First-principles data

At the r²SCAN level, ordered Hf1.5Zr1.5Sn in Pmmm shows a wavelength at the reflectance minimum of 580 nm and a reflectance at the dip of 45 %.